Simulation summary

With PBE, we obtain for Ti6BGa2 [P-62m] a volume per atom of 15.4 Å³ per atom.
Calculations on SnSSe [Cm] with vdW-DF-C09 yield a volume per atom of 24.3 Å³ per atom.
With PBEsol, we obtain for MgZnCd2O4 [Amm2] a volume per atom of 14.6 Å³ per atom.
Calculations on CsSnICl2 [P4/mmm] with r2SCAN yield a volume per atom of 39.3 Å³ per atom.